Computed values

Calculations on YCaCsF$_{6}$ in F-43m with r2SCAN yield an E$_{form}$ of -4.01 eV/atom.

Calculations on MnThAsN in P4/nmm with r2SCAN yield an E$_{form}$ of -1.44 eV/atom.

Calculations on SrNb2O6 in P-3c1 with r2SCAN yield an E$_{form}$ of -3.10 eV/atom.

With r2SCAN, we obtain for Au$_{3}$K$_{4}$F$_{13}$ in P4/m an E$_{form}$ of -1.94 eV/atom.

With r2SCAN+U+rVV10, we obtain for VMnK$_{2}$Cl$_{6}$ in Pmc2$_{1}$ an E$_{form}$ of -1.89 eV/atom.

Calculations on U$_{2}$MgCaO$_{8}$ in C2/m with r2SCAN yield an E$_{form}$ of -3.31 eV/atom.

With r2SCAN+U, we obtain for Tl3NiO6 in Cmc21 an E$_{form}$ of -0.77 eV/atom.

Calculations on MnAcAs₂ in P4/nmm, no. 129 with r2SCAN yield an E$_{form}$ of -0.99 eV/atom.